Computed values

| Compound | Symmetry | Case | Functional | Remark | Result |
|---|---|---|---|---|---|
| YSc$_{2}$In$_{3}$Se$_{6}$ | C2/m | indium antisite on the yttrium site | r2SCAN+rVV10 with HSE06 band edges | further charges may be stable | transition level above valence band (0/-2) 0.12 eV; transition level below conduction band (0/-2) 0.61 eV |
| C$_{4}$H$_{7}$ClN$_{2}$Na$_{2}$O$_{4}$S | Imma | - | r2SCAN+rVV10 with HSE06 band edges | - | n type limit below conduction band 1.09 eV |
| Cu$_{2}$CdSnTe$_{3}$Se | I-42m | configurationally random alloy | HSE06 | - | gaps to the conduction edge at other points (zone-boundary point k = (0.5, 0.5, 0)) 0.79 eV |
| ZnAs$_{2}$O$_{4}$ | P2$_{1}$/c | substitutional aluminum on the zinc site | r2SCAN+rVV10 with HSE06 band edges | - | emission width at 300 K (hole capture at charge 0) 0.72 eV |
| Heusler Pd$_{2}$ZrSn(100) slab | - | outermost layer a half-occupied layer of Pd, subsurface ZrSn | r2SCAN | - | tensile surface stress averaged over directions 1.5 N/m |
| NpCl4 | I41/amd | (101) surface, ending in Cl over Cl and 2 Cl | r2SCAN+rVV10 | - | surface energy 0.17 J/m² |
| MgP$_{2}$O$_{6}$ | C2/c | magnesium monovacancy, growth environment most conducive to this defect, lattice site 4c (0.25, 0.25, 0) | r2SCAN with HSE06 band edges | further charges may be stable | formation energy with Fermi level at valence band top (charge +2) 4.70 eV; formation energy with Fermi level at valence band top (charge -1) 5.14 eV; formation energy with Fermi level at valence band top (charge -2) 8.24 eV |
| L12 PtCu$_{3}$(111) slab | - | outermost layer PtCu$_{3}$, subsurface PtCu$_{3}$ | r2SCAN | - | tensile surface stress averaged over directions 2.1 N/m |
| defect chalcopyrite ZnGa$_{2}$S$_{4}$(100) slab | I-4 | outermost layer a half-occupied layer of S, subsurface ZnGa$_{2}$, from the bulk band edges | r2SCAN | - | electron affinity 4.45 eV |
| PaHCl2 | R3m | - | r2SCAN+rVV10 | - | nearest neighbours (Pa–H) 2.19 Å; nearest neighbours (Pa–Cl) 2.89 Å |
| SrGa$_{3}$(BO$_{3}$)$_{4}$(11-20) slab | R32 | outermost layer 4 O, subsurface 2 Ga | r2SCAN | - | work function 7.56 eV |
| Al$_{8}$Ge(110) slab | I4/mmm | outermost layer Al$_{2}$Ge, subsurface 3 Al | r2SCAN | - | work function 4.37 eV |
| olivine-type Ca$_{2}$SiSe$_{4}$ | - | substitutional fluorine on the selenium site, direct coordinates 0.41 0.25 0.25, Wyckoff symbol 4c | r2SCAN+rVV10 with HSE06 band edges | further charges may be stable | zero phonon line (hole capture at charge -1) 1.94 eV; relaxation energy (hole capture at charge -1) 0.84 eV; mean phonon energy (hole capture at charge -1) 31 meV; lower bound on the Huang Rhys factor (hole capture at charge -1) 27.3; classical barrier to nonradiative capture (hole capture at charge -1) 0.35 eV; emission peak if radiative (hole capture at charge -1) 1.09 eV |
| Bi$_{2}$O$_{2}$Se | C2/c | oxygen self-interstitial, defect formation energy minimized over growth conditions | r2SCAN+rVV10 with HSE06 band edges | - | formation energy with Fermi level in mid gap 0.74 eV |
| CaSc2O4 | Cmcm | Fe on Sc's site | r2SCAN with HSE06 band edges | further charges may be stable | zero phonon line (hole capture at charge -1) 2.99 eV; relaxation energy (hole capture at charge -1) 0.99 eV; mean phonon energy (hole capture at charge -1) 62 meV; lower bound on the Huang Rhys factor (hole capture at charge -1) 16.0; classical barrier to nonradiative capture (hole capture at charge -1) 1.01 eV; emission peak if radiative (hole capture at charge -1) 2.00 eV |
| monoclinic HfO2 | P21/c | Ba on Hf's site next to La on Hf's site | HSE06 | the host may rearrange around Ba_Hf–La_Hf(0) | net spin moment (charge 0) 1 μB |
| YAB (YAl3(BO3)4) | R32 | Si on Al's site | r2SCAN with HSE06 band edges | - | unpaired electrons (charge +1) 0.00; unpaired electrons (charge 0) 1; unpaired electrons (charge -1) 0.00 |
| zincblende GaAs | F-43m | Sb$_\text{i}$ diffusion, charge state +1 | r2SCAN | - | migration barrier (in all three dimensions) 0.89 eV |
| AgAlTeSe(11-1) slab | Cc | outermost layer Te, subsurface Al, from the bulk band edges | r2SCAN+rVV10 | - | ionization energy 5.68 eV |
| CaNiCoGe$_{2}$ | I4/mmm | configurationally random alloy | r2SCAN | - | volume 16.3 Å³ per atom |
| AlNb$_{4}$Te$_{4}$Se$_{4}$(111) slab | F-43m | outermost layer Nb, subsurface 3 Se, from the bulk band edges | r2SCAN+rVV10 | - | electron affinity 3.70 eV |
| ordered Ge$_{0.25}$Si$_{0.75}$O$_{2}$ | P3$_{2}$21 | substitutional chlorine on the oxygen site, direct coordinates 0.06 0.85 0.56, Wyckoff symbol 6c | HSE06 | - | transition level above valence band (+1/0) 4.37 eV; transition level below conduction band (+1/0) 2.60 eV; transition level above valence band (0/-1) 4.65 eV; transition level below conduction band (0/-1) 2.32 eV |
| α-Al$_{2}$O$_{3}$ | - | substitutional carbon on the aluminum site complexed with substitutional carbon on the aluminum site | r2SCAN | the host may rearrange around C_Al–C_Al(0); C_Al–C_Al(0) may not be converged | binding energy (positive if they attract) (C_Al(0) + C_Al(0) → C_Al–C_Al(0)) 4.98 eV |
| NaPb$_{2}$IO$_{6}$(001) slab | P2$_{1}$/c | outermost layer Pb, subsurface O, from the bulk band edges | r2SCAN | - | ionization energy 5.78 eV |